First-principles data

Crystal; Space group; System; Functional; CBM depth below vacuum [eV]; lab value
Rb2NiF6(110) surface; Fm-3m; film thickness 5.9 Å; PBEsol; 5.91; -
Sc3AlN4; C2/m; (010) surface, 7.7 Å film; r2SCAN; 2.63; -
CsCl-type CsI(110) surface; -; film thickness 13.2 Å; r2SCAN; 1.13; CsI (Pm-3m): electron affinity 0.1 eV
ordered Ba0.5Ca0.5F2(11-20) surface; R-3m; film thickness 8.3 Å; PBEsol; 0.83; -
wurtzite ZnSe(10-10) surface; P6_3mc; film thickness 10.3 Å; PBEsol; 3.95; ZnSe (F-43m): electron affinity 4.09 eV (300 K)
LiGaO2(001) surface; I4_1/amd; film thickness 6.4 Å; PBEsol; 4.35; -
MgZn3O4; Cm; (010) surface, 6.6 Å film; PBE; 4.14; -
theta-Al2O3(100) surface; -; film thickness 22.7 Å; LDA; 2.60; Al2O3 (phase not stated): electron affinity 1.35 eV
ordered Sn0.5Ge0.5O2(100) surface; Cmmm; film thickness 9.8 Å; LDA; 7.84; -
Ga2O3; -; (0001)-cut slab, approx. thickness 9 Å, Lu instead of the outermost Ga; SCAN; 1.06; -
zinc-blende Si0.5Ge0.5(110) surface; F-43m; 9.9 Å slab, dangling bonds saturated with H; HSE06; 3.19; -
tetragonal YOF(100) surface; -; film thickness 5.7 Å; r2SCAN; 0.95; -